First-principles data

orthorhombic Zr2RhPd (space group Pmc2_1, orthorhombic) / r²SCAN / resistivity × MFP, worst axis: 21.0 ×10⁻¹⁶ Ω m²
trigonal Fe2Co3Ga (space group P-3m1, trigonal) / r²SCAN / resistivity × MFP, worst axis: 17.9 ×10⁻¹⁶ Ω m² / spin polarisation of the current: 100 %